Calculated properties

According to PET-OMat-S (machine-learned potential), cubic CuAuAgSn in F-43m, no. 216 has a Cu2AgSn–Au2AgSn mixing energy (Fm-3m endmembers as reference) of 31.01 meV atom⁻¹.